First-principles data

Q: What does HSE06-D3//r2SCAN+rVV10 give for Si(100)-(2×1) with one OH and one H on each dimer (OH all on the same side of the row) and adsorbed CF₃ (molecular adsorption, coverage 0.85 nm⁻²) (remark: not checked against measurements; at best metastable, as a reacted form is lower in r2SCAN+rVV10; a bond of the surface opens)?
A: The electronic adsorption energy ΔE_ads, exothermic negative is -0.83 eV.

Task: estimate the CCSD(T)//ωB97X-D3(BJ) result for the dissociative attachment process e + SbOF → O⁻ + SbF in the gas phase (remark: not checked against measurements).
Answer: thermodynamic threshold energy at 0 K 3.39 eV

Task: estimate the PBE0-D3(BJ)//ωB97X-D3(BJ) result for the gas-phase reaction Hf(CH3)2Cp2 + SiF(OH)(OSiH3)2 → Hf(OSiF(OSiH3)2)(CH3)2Cp + CpH (second reactant: a molecular model of a silanol beside a fluoride; surface modeled: silica) (remark: not checked against measurements; part of the path wasn't followed, so the barrier may be higher).
Answer: activation enthalpy at 298 K relative to the separated reactants on the singlet surface 48.1 kJ mol⁻¹

Task: estimate the ωB97M-V//ωB97X-D3(BJ) result for the gas-phase ion-pair formation e⁻ + SiMe2(NH2) → SiMe(NH2)⁺ + CH3⁻ + e⁻ (remark: not checked against measurements).
Answer: thermodynamic threshold energy at 0 K 9.84 eV

Q: What does r2SCAN+rVV10//rev-vdW-DF2 give for the reaction Ni(dmap)2(g) + 2/3 Si3H8(g) → NiSi2(s) + CH3N(CH3)CH2C(CH3)O(g) + CH3CHCH2(g) + CH3NCH2(g) + 8/3 H2(g) + H2O(g) (dmap: 1-dimethylamino-2-propoxide) (remark: this method missed its lab check, putting depositions too far uphill)?
A: The reaction energy without zero-point or thermal corrections is 0.39 eV, the Gibbs free energy of reaction at 200 °C and 1 bar partial pressure of each gas is -3.74 eV, the Gibbs free energy of reaction at 300 °C and 1 bar partial pressure of each gas is -4.51 eV and the Gibbs free energy of reaction at 400 °C and 1 bar partial pressure of each gas is -5.28 eV.

Task: estimate the rev-vdW-DF2 result for antimony replacing one host atom in the outermost plane of the aluminum (111) surface.
Answer: perpendicular height of antimony measured from the outermost atoms of the clean surface 0.67 angstrom, deviation of the antimony atom from the regular lattice position 0.67 angstrom, nearest Sb–Al separation 2.98 angstrom, net charge on antimony (Bader partitioning) -0.71 e and maximal displacement magnitude among host atoms 0.08 angstrom

Q: What does one-shot HSE06 on r2SCAN+rVV10 orbitals and geometries give for an m-HfO₂ (-101) slab in vacuum (P21/c, 5 cation layers) (adsorbate-free) (remark: not checked against measurements; the k-mesh can miss a band edge)?
A: The electron affinity E_vac − E_C (bulk E_C, avg. of both faces) is 2.12 eV.

Task: estimate the PBE0-D3(BJ) result for the gas-phase reaction Mg(iPrCp)2 → Mg(iPrCp) + iPrCp.
Answer: closest Mg···C distance to the leaving ligand in the undissociated reactant 2.314 angstrom, longest Mg-C contact to the leaving ligand before dissociation, in the reactant 2.337 angstrom, total Mayer-Wiberg bond order to the leaving ligand 0.31, q_Bader(LG), reactant (LG = leaving group) -0.85 e and electronic dissociation energy with fragments kept at their geometries in the reactant 354 kJ mol⁻¹